Calculated properties

1. Cu3Sc2AlSiSe8 [P-4]: r2SCAN meta-GGA heat of formation -0.90 eV per atom
2. V7Co6 [R-3m], (10-11) surface, 4.0 Å film: DFT-LDA calculated band-gap energy 0.00 eV
3. tetragonal Ag7Al [P4/mmm, tetragonal]: LDA (VWN) (remark: doubtful) DOS within ~0.4 eV of EF 0.301 states/eV per atom
4. rhombohedral Ti3Mo3Al2 [R32, rhombohedral]: DFT (PBEsol) B0 171 GPa
5. (100)-oriented tetragonal CaCu2As2 surface [P4/nmm, tetragonal], 8.2 Å slab: DFT-LDA DOS within ~0.2 eV of EF 0.518 states/eV per atom
6. TiBr2I [Ama2], neutral Ti-on-I antisite, 32-atom cell, from the pure elements: r2SCAN+D3(BJ) (remark: doubtful: it includes the strain energy of another functional's geometry) energy of formation 2.66 eV
7. trigonal MoVSe3Te [P3m1, trigonal], Sb substitutional on vanadium (Sb_V), on 1 of 4 sublattice sites: HSE06 hybrid DFT total magnetic moment per cell 3.981 Bohr magnetons, largest on-site spin moment 1.522 Bohr magnetons
8. rhombohedral Nb6Zn7 [R-3m, rhombohedral], Ta substitutional on Nb (Ta_Nb) (15-fold site), on 1 of 24 sublattice sites: HSE03 DOS within ~0.4 eV of EF 0.500 states/eV per atom
9. Y2ScAlO6 [R-3], (11-20) surface, 8.2 Å film: HSE06 hybrid DFT ionisation energy 7.00 eV
10. Co3PtNi2, (100) thin film, roughly 11 angstroms thick, using the ordered phase's crystallographic axes: HSE06 hybrid DFT net magnetization 1.31 Bohr magnetons per atom
11. (001)-oriented tetragonal Ti2Ge surface [I4/mmm, tetragonal], 7.1 Å slab: TM work function Φ 3.57 eV
12. LaRhGa [P63/mmc], (11-20) surface, 6.5 Å film: DFT (PBEsol) (remark: doubtful: the cell's symmetry or starting geometry may have kept it from a lower structure) surface energy per unit area 1.37 J/m²
13. Sb8Te3 [C2/m]: DFT-LDA DOS within ~0.4 eV of EF 0.212 states/eV per atom
14. CaMg2LaAg4 [R-3m], neutral Mg-on-La antisite, 32-atom cell, from the pure elements: SevenNet-0 (machine-learned potential) energy of formation 1.04 eV
15. (100)-oriented monoclinic Fe2Ni5 surface [C2/m, monoclinic], 10.0 Å slab: r2SCAN meta-GGA (remark: doubtful: it includes the strain energy of another functional's geometry) surface energy per unit area 2.42 J/m²
16. tetragonal Ti2Ni2AlBi [I-42d, tetragonal], Nb substitutional on Ti (Nb_Ti), on 1 of 8 sublattice sites: r2SCAN+rVV10 calculated largest gap near EF 0.647 eV, calculated energy gap between occupied and unoccupied states 0.000 eV
17. Ca3MnGa3Ge2, (10-10) film, about 12 Å thick (on the ordered crystal's own axes), with Y for the outermost Ca: DFT (PBEsol) mean distance to the closest neighbouring atom 2.726 Å, thickness between the outermost atoms 10.56 Å, minimum distance d_min from a substitution site to any atom in the rest of the slab 2.747 Å
18. (100)-oriented tetragonal CsCo2P2 surface [I4/mmm, tetragonal], 3.6 Å slab: PBEsol+DMFT largest local d moment surviving at long times in the paramagnet 0.320 Bohr magnetons, maximum short-time (τ = 0) d-shell moment 1.435 Bohr magnetons, ratio of the quasiparticle effective mass to the band mass 1.475
19. orthorhombic InAl3P2As2 [Amm2, orthorhombic], neutral vacant As site (Va_As) (next to 4 Al), 32-atom supercell: r2SCAN meta-GGA average nearest-neighbor outward relaxation at the defect site -0.054 Å, largest displacement magnitude among host-lattice atoms 0.447 Å
20. ferruccite (sodium fluoroborate), (100) face, 3.4 Å slab: DFT-LDA calculated smallest valence-to-conduction band gap at the same k-point 7.665 eV
21. ε-dititanium nitride, neutral H interstitial (H_i), 24-atom supercell: r2SCAN meta-GGA largest displacement magnitude among host-lattice atoms 0.024 Å
22. (110)-oriented monoclinic Mg8In3 surface [C2/m, monoclinic], 8.1 Å slab: DFT (PBEsol) work function Φ 3.46 eV
23. W5Mo [P4/mmm], V substituting for W (site 3 of 3), 1 in 20: r2SCAN meta-GGA DOS within ~0.4 eV of EF 0.441 states/eV per atom
24. orthorhombic Tl2CdSe2 [Pbam, orthorhombic]: r2SCAN meta-GGA atomic volume 30.8 Å³/atom
25. (10-11)-oriented rhombohedral Ti6Co7 surface [R-3m, rhombohedral], 12.1 Å slab: MACE-MPA-0 (machine-learned potential) surface energy per unit area 2.30 J/m²
26. monoclinic Ag2TeSO6 [Cm, monoclinic]: r2SCAN+D3(BJ) ρ 5.029 g/cc, mean distance to the closest neighbouring atom 1.775 Å, cell length a 6.136 Å, length of lattice vector b 7.637 Å, c-axis length 7.243 Å, ∠(a, c) of the conventional cell 113.5 deg
27. triclinic Nb2Ru3Ni3Al4 [P1, triclinic], neutral Ni-on-Ru antisite (Ni_Ru) (site 2 of 3), 36-atom supercell, referenced to the pure elements: r2SCAN+rVV10 energy of formation 0.70 eV
28. V2CrCo [P4/mmm]: r2SCAN+rVV10 (remark: doubtful) atomic volume 12.0 Å³/atom
29. (010)-oriented orthorhombic Y2ScN3 surface [Immm, orthorhombic], 9.5 Å slab: HSE06 hybrid DFT calculated smallest valence-to-conduction band gap at the same k-point 1.162 eV
30. Hf4Fe4Ir2Rh2Al3In [Fmm2]: HSE12 atomic volume 14.8 Å³/atom
31. Fe4Ni5 [Immm]: PBEsol+DMFT largest local d moment surviving at long times in the paramagnet 2.047 Bohr magnetons, maximum short-time (τ = 0) d-shell moment 2.485 Bohr magnetons
32. (001)-oriented tetragonal LaIr4Ge6 surface [I-42m, tetragonal], 13.4 Å slab: r2SCAN meta-GGA calculated band-gap energy 0.00 eV